First-principles data

CoPdFe₆Pt₂Ni₆ in Cm, #8 / PET-OMat-S (machine-learned potential) / energy of formation -0.07 eV/atom